Calculated properties

When Hf3Zr2TiAg6 (space group No. 35) is calculated with AM05 (remark: doubtful: it includes the strain energy of another functional's geometry), the ΔH_mix relative to HfZrAg2 (P4mm) and HfTiAg2 (P4mm) is 7.852 meV atom⁻¹.